{"formula": "PtZrSbS4Br3", "sg": "P-1", "xc": "r²SCAN+rVV10", "mean atomic volume [Å^3/atom]": 26.8}
{"formula": "Ba3Au2Se2", "sg": "P-3m1", "xc": "r2SCAN", "mean atomic volume [Å^3/atom]": 34.7}